r2SCAN+rVV10 gives a surface O atom (bonded to Hf, and to Hf of the adsorbate; 0.3 Å above the adsorbate-free surface's top heavy atom) beside the adsorbed product of the step O-H* + O-Hf(C5H5)(NMe2)2* → (O)2Hf(C5H5)(NMe2)* + HNMe2 (earlier: HfCp(NMe2)3 binds at O-H and loses NMe2 as HNMe2) on hydroxylated m-HfO$_{2}$($\bar{1}$11) slab with 2.3 singly coordinated and 2.3 bridge-bonded OH groups per nm² of surface (adsorption density 0.76 nm⁻²) (remark: the product may have lower forms) a bond length d(O-Hf) of 2.01 Å and a distance from surface O to the bonded Hf atom of the adsorbate of 1.93 Å.